Computed values

formula & space group & theory & result \\
\hline
Cl6 N1 Sc4 & Pbam & DFT-r2SCAN & ε$_{2}$ at 3 eV excluding the intraband (Drude) term 2.6; ε$_{2}$ at 5 eV excluding the intraband (Drude) term 1.3 \\
Mn23C6 & Fm-3m & DFT-r2SCAN & ε$_{2}$ at 0.5 eV excluding the intraband (Drude) term 61; ε$_{2}$ at 0.75 eV excluding the intraband (Drude) term 53; ε$_{2}$ at 1 eV excluding the intraband (Drude) term 44; ε$_{2}$ at 1.25 eV excluding the intraband (Drude) term 40; ε$_{2}$ at 1.5 eV excluding the intraband (Drude) term 31; ε$_{2}$ at 2 eV excluding the intraband (Drude) term 27 \\
Al1 Ni1 Si2 Sr1 & I$\bar{4}$m2 & DFT-r2SCAN & ε$_{2}$ at 3 eV excluding the intraband (Drude) term 14; ε$_{2}$ at 5 eV excluding the intraband (Drude) term 10 \\
Ni2SbAs & Pbcm & DFT-r2SCAN & ε$_{2}$ at 0.5 eV excluding the intraband (Drude) term 61; ε$_{2}$ at 0.75 eV excluding the intraband (Drude) term 40; ε$_{2}$ at 1 eV excluding the intraband (Drude) term 33; ε$_{2}$ at 1.25 eV excluding the intraband (Drude) term 27; ε$_{2}$ at 1.5 eV excluding the intraband (Drude) term 23; ε$_{2}$ at 2 eV excluding the intraband (Drude) term 13 \\
Ba2PtGa & R3m & r2SCAN+rVV10 & ε$_{2}$ at 3 eV excluding the intraband (Drude) term 3.6; ε$_{2}$ at 5 eV excluding the intraband (Drude) term 3.9 \\
TaVW14 & Cmmm & DFT-r2SCAN & ε$_{2}$ at 0.5 eV excluding the intraband (Drude) term 23; ε$_{2}$ at 0.75 eV excluding the intraband (Drude) term 24; ε$_{2}$ at 1 eV excluding the intraband (Drude) term 30; ε$_{2}$ at 1.25 eV excluding the intraband (Drude) term 32; ε$_{2}$ at 1.5 eV excluding the intraband (Drude) term 30; ε$_{2}$ at 2 eV excluding the intraband (Drude) term 24 \\
Au2 Mn1 Zr6 & P$\bar{6}$2m & DFT-r2SCAN & ε$_{2}$ at 0.5 eV excluding the intraband (Drude) term 97; ε$_{2}$ at 0.75 eV excluding the intraband (Drude) term 74; ε$_{2}$ at 1 eV excluding the intraband (Drude) term 46; ε$_{2}$ at 1.25 eV excluding the intraband (Drude) term 33; ε$_{2}$ at 1.5 eV excluding the intraband (Drude) term 23; ε$_{2}$ at 2 eV excluding the intraband (Drude) term 17 \\
As1 Nb4 Ni1 & P4/mcc & DFT-r2SCAN & ε$_{2}$ at 0.5 eV excluding the intraband (Drude) term 78; ε$_{2}$ at 0.75 eV excluding the intraband (Drude) term 53; ε$_{2}$ at 1 eV excluding the intraband (Drude) term 45; ε$_{2}$ at 1.25 eV excluding the intraband (Drude) term 44; ε$_{2}$ at 1.5 eV excluding the intraband (Drude) term 45; ε$_{2}$ at 2 eV excluding the intraband (Drude) term 31 \\
Ba1 Ge2 Ru2 Sr1 & P4mm & DFT-r2SCAN & ε$_{2}$ at 3 eV excluding the intraband (Drude) term 9.3; ε$_{2}$ at 5 eV excluding the intraband (Drude) term 8.0 \\
Au1 Ga6 Zn12 & R$\bar{3}$ & DFT-r2SCAN & ε$_{2}$ at 0.5 eV excluding the intraband (Drude) term 192; ε$_{2}$ at 0.75 eV excluding the intraband (Drude) term 130; ε$_{2}$ at 1 eV excluding the intraband (Drude) term 87; ε$_{2}$ at 1.25 eV excluding the intraband (Drude) term 57; ε$_{2}$ at 1.5 eV excluding the intraband (Drude) term 42; ε$_{2}$ at 2 eV excluding the intraband (Drude) term 31 \\
As1 La1 O1 & P2$_{1}$/m & DFT-r2SCAN & ε$_{2}$ at 0.5 eV excluding the intraband (Drude) term 32; ε$_{2}$ at 0.75 eV excluding the intraband (Drude) term 17; ε$_{2}$ at 1 eV excluding the intraband (Drude) term 4.0; ε$_{2}$ at 1.25 eV excluding the intraband (Drude) term 1.5; ε$_{2}$ at 1.5 eV excluding the intraband (Drude) term 1.1; ε$_{2}$ at 2 eV excluding the intraband (Drude) term 1.2 \\
H2 Nb3 Sn1 & Ama2 & DFT-r2SCAN & ε$_{2}$ at 0.5 eV excluding the intraband (Drude) term 43; ε$_{2}$ at 0.75 eV excluding the intraband (Drude) term 29; ε$_{2}$ at 1 eV excluding the intraband (Drude) term 26; ε$_{2}$ at 1.25 eV excluding the intraband (Drude) term 26; ε$_{2}$ at 1.5 eV excluding the intraband (Drude) term 27; ε$_{2}$ at 2 eV excluding the intraband (Drude) term 30 \\
Au5 Ca1 Mg1 & I$\bar{4}$m2 & DFT-r2SCAN & ε$_{2}$ at 3 eV excluding the intraband (Drude) term 6.6; ε$_{2}$ at 5 eV excluding the intraband (Drude) term 5.3 \\
Mg1 Ni4 Sn1 & F$\bar{4}$3m & DFT-r2SCAN & ε$_{2}$ at 3 eV excluding the intraband (Drude) term 10; ε$_{2}$ at 5 eV excluding the intraband (Drude) term 6.7 \\
Cu1 Ge1 Sr1 & P$\bar{6}$m2 & DFT-r2SCAN & ε$_{2}$ at 3 eV excluding the intraband (Drude) term 3.5; ε$_{2}$ at 5 eV excluding the intraband (Drude) term 5.6 \\
Hf2CuSb3 & P-4m2 & DFT-r2SCAN & ε$_{2}$ at 3 eV excluding the intraband (Drude) term 12; ε$_{2}$ at 5 eV excluding the intraband (Drude) term 14 \\
Mg7 Zr1 & P$\bar{6}$m2 & DFT-r2SCAN & ε$_{2}$ at 0.5 eV excluding the intraband (Drude) term 105; ε$_{2}$ at 0.75 eV excluding the intraband (Drude) term 58; ε$_{2}$ at 1 eV excluding the intraband (Drude) term 44; ε$_{2}$ at 1.25 eV excluding the intraband (Drude) term 33; ε$_{2}$ at 1.5 eV excluding the intraband (Drude) term 31; ε$_{2}$ at 2 eV excluding the intraband (Drude) term 18 \\
SrAu2BiSb & P21/m & r2SCAN+rVV10 & ε$_{2}$ at 0.5 eV excluding the intraband (Drude) term 30; ε$_{2}$ at 0.75 eV excluding the intraband (Drude) term 25; ε$_{2}$ at 1 eV excluding the intraband (Drude) term 17; ε$_{2}$ at 1.25 eV excluding the intraband (Drude) term 14; ε$_{2}$ at 1.5 eV excluding the intraband (Drude) term 17; ε$_{2}$ at 2 eV excluding the intraband (Drude) term 18 \\
Au1 Ga2 Ti2 & P4/mbm & DFT-r2SCAN & ε$_{2}$ at 0.5 eV excluding the intraband (Drude) term 53; ε$_{2}$ at 0.75 eV excluding the intraband (Drude) term 33; ε$_{2}$ at 1 eV excluding the intraband (Drude) term 31; ε$_{2}$ at 1.25 eV excluding the intraband (Drude) term 24; ε$_{2}$ at 1.5 eV excluding the intraband (Drude) term 23; ε$_{2}$ at 2 eV excluding the intraband (Drude) term 23 \\
As1 Rh1 V6 & Pm$\bar{3}$ & DFT-r2SCAN & ε$_{2}$ at 3 eV excluding the intraband (Drude) term 20; ε$_{2}$ at 5 eV excluding the intraband (Drude) term 11 \\
Ag1 In3 Zr5 & P6$_{3}$/mcm & DFT-r2SCAN & ε$_{2}$ at 3 eV excluding the intraband (Drude) term 13; ε$_{2}$ at 5 eV excluding the intraband (Drude) term 8.6 \\
La1 Ru1 Zn4 & Cmmm & DFT-r2SCAN & ε$_{2}$ at 3 eV excluding the intraband (Drude) term 15; ε$_{2}$ at 5 eV excluding the intraband (Drude) term 7.7 \\
Bi1 Ge2 Hf1 O8 & I$\bar{4}$m2 & DFT-r2SCAN & ε$_{2}$ at 3 eV excluding the intraband (Drude) term 1.4; ε$_{2}$ at 5 eV excluding the intraband (Drude) term 1.0 \\
Ca3 Rh1 Zn8 & R3m & DFT-r2SCAN & ε$_{2}$ at 3 eV excluding the intraband (Drude) term 11; ε$_{2}$ at 5 eV excluding the intraband (Drude) term 5.8 \\